{"compound": "PbCl2", "system": "sheet", "method": "DFT-PBEsol", "ionisation energy [eV]": 7.23}
{"compound": "BiSbSe₃", "system": "isolated sheet, isotropic in-plane strain of +2.4%", "method": "DFT (LDA)", "remark": "doubtful", "ionisation energy [eV]": 6.08}